Computed values

Y(EtCp)3 adsorbed on α-cristobalite SiO2(101) with 4.9 single silanols per nm², coverage 0.61 per nm², intact / ωB97M-V//r²SCAN+rVV10 (remark: the same calculation in r2SCAN+rVV10 missed its lab check) / E_ad (negative values indicate attraction to the surface): -1.42 eV